Computed values

non-crystalline InGaZnO$_4$, In atom (bonded to 5 O; 2.78 Å from the defect) at an O vacancy (charge +2; the missing O was bonded to 2 In, 1 Ga and 1 Zn; nearest metals Ga at 2.1 Å, In at 2.4 Å, Zn at 2.6 Å, In at 2.8 Å and Zn at 3.2 Å); DFT (r2SCAN) (remark: such values missed their lab check, which had only other elements; a learned potential made the glass; includes a lasting rearrangement of the glass); ¹¹⁵In quadrupole coupling C_Q (eQV_zz/h): 366 MHz; electric field gradient asymmetry parameter: 0.38
Ge–H bond cleavage in GeH$_3$-H by OH⁻ in aqueous solution, microsolvated by 3 extra waters, 1 mol/L etchant, associative route; ωB97M-V/SMD//B3LYP-D4 (remark: this method missed its lab check; no saddle was found, so a constrained structure stands in for it); electronic energy of the second transition state (Ge–H bond breaking) with respect to the isolated reactants: 74.1 kJ mol⁻¹
Re adatom on W(211); transition-state theory on r2SCAN+rVV10 with PBEsol's prefactor (remark: this method missed its lab check on barriers; the program warned about an electronic state; the slab's magnetism may be an artefact); hopping rate per path in the easiest direction at 25 °C: 0.00018 s⁻¹; hopping rate per path in the easiest direction at 100 °C: 0.30 s⁻¹; hopping rate per path in the easiest direction at 250 °C: 1400 s⁻¹; hopping rate per path in the easiest direction at 400 °C: 160000 s⁻¹
pair of neutral Cl and Ir atoms in vacuum, lowest state identified, negative values mean the iridium end is negative; scalar-relativistic r2SCAN; dipole at 1.3 Å internuclear separation: 0.76 D; dipole at 1.4 Å internuclear separation: 0.72 D; dipole at 1.5 Å internuclear separation: 0.65 D; dipole at 1.6 Å internuclear separation: 0.63 D; dipole at 1.8 Å internuclear separation: 0.90 D; dipole at 2 Å internuclear separation: 1.96 D
ion-pair process e⁻ + SnH$_2$(C$_2$H$_4$) → [SnH$_2$]⁻ + [C$_2$H$_4$]⁺ + e⁻ (gas phase); B2GP-PLYP-D3(BJ)//ωB97X-D3(BJ) (remark: not checked against measurements); thermodynamic energy threshold E$_{thr}$ at 0 K: 9.73 eV
clean (110) surface of molybdenum in comparison with amorphous SiO$_2$ bearing 4.1 OH per square nanometer, initial uptake of MoO2Cl2 after the inhibitor (dimethylamino)trimethylsilane (100 Pa; a layer with a one-molecule gap in each cell wherever it stays), precursor partial pressure 10 Pa; transition-state theory on rev-vdW-DF2//r2SCAN+rVV10 (no better than guessing on published processes) (remark: this method missed its lab check on sticking probabilities; first steps on ideal surfaces, not a film's selectivity; one patch of a glass that a learned potential made; the slab has a lower form; this approach missed its lab check on selectivity; uptake on Mo(110) may be too high); log10 uptake rate on Mo(110) minus log10 uptake rate on SiO$_2$ at 250 °C: 7.8
transition state of the gas-phase reaction HfCp2Cl2 + SiF(OH)(OSiH3)2 → Hf(OSiF(OSiH3)2)Cp2Cl + HCl, singlet path; second reactant: a molecular model of a silanol beside a fluoride; surface modeled: silica; ωB97X-D3(BJ); breaking hafnium–chlorine bond distance: 3.30 Å; Mayer bond order (MBO) of the Hf–Cl bond being broken: 0.39; breaking hydrogen–oxygen bond distance: 1.11 Å; Mayer bond order (MBO) of the H–O bond being broken: 0.52; d(Hf–O) of the forming bond: 2.16 Å; Mayer bond order of the developing hafnium–oxygen bond: 0.51
polar dissociation of an isolated CHFClBr molecule to CHClBr⁺ and F⁻ by electron impact; r2SCAN-D4//ωB97X-D3(BJ) (remark: not checked against measurements); thermodynamic energy threshold E$_{thr}$ at 0 K: 9.41 eV
α-quartz germanium(IV) oxide, Mo at an interstitial site; hybrid DFT (HSE06) (remark: a lower state may be missing; less sure for a partly filled d or f shell; the host's gap may be too narrow; this method missed its lab check); (+5/+4) thermodynamic transition level above the valence band edge: 1.28 eV; (+5/+4) thermodynamic transition level below the conduction band edge: 4.58 eV; (+4/+3) thermodynamic transition level above the valence band edge: 1.92 eV; (+4/+3) thermodynamic transition level below the conduction band edge: 3.94 eV; (+3/+1) thermodynamic transition level above the valence band edge: 3.17 eV; (+3/+1) thermodynamic transition level below the conduction band edge: 2.69 eV
w-Al$_{0.67}$Sc$_{0.33}$N with 12.5% Si and 4.17% compensating vacancies on the cation sublattice, stress-free, Al$_{24}$Sc$_{16}$Si$_6$N$_{48}$ SQS supercell, one configuration; r2SCAN+rVV10; longitudinal acoustic velocity along c (open circuit): 8.88 km/s
amorphous SiO2 with 4.1 OH per nm², reaction [C2F3O2]* + Hf(NMe2)4 → NMe2* + [C2F3O2]Hf(NMe2)3 (Hf(NMe2)4 = tetrakis(dimethylamido)hafnium) at a full inhibitor layer of CF3COOH (bound by CF3COOH + OH* → C2O2F3* + H2O; 3.4 per nm²), 1.45 nm² cell, gas at 10 Pa; transition-state theory on rev-vdW-DF2//r2SCAN+rVV10 (remark: not checked against measurements; a higher saddle may lie on the way; from a constrained structure, not a true saddle; one patch of a glass that a learned potential made; the by-product is still bonded; the separated products may be too high; the slab has a lower form; with estimated vibrations); log10 of the net rate per site in s⁻¹ at 150 °C, ignoring competing reactions: -3.5; log10 of the net rate per site in s⁻¹ at 250 °C, ignoring competing reactions: -3.9; log10 of the net rate per site in s⁻¹ at 350 °C, ignoring competing reactions: -4.1
HfZrO4 (Pc), Al on Zr's site next to a vacancy of O, polar orthorhombic phase, Hf and Zr in alternate (001) planes, charge +2, spin 1/2, on the O site with 2 Hf and 2 Zr at a mean 2.19 Å, about C1 symmetry, nucleus: O with 2 Zr at 2.04 to 2.29 Å and 1 Hf at 2.07 Å, 2.61 Å from the atom with the most spin; r2SCAN on HSE06 geometries; ¹⁷O C$_Q$: 1.63 MHz; site spin magnetisation (Voronoi-cell integration): 0.079 electrons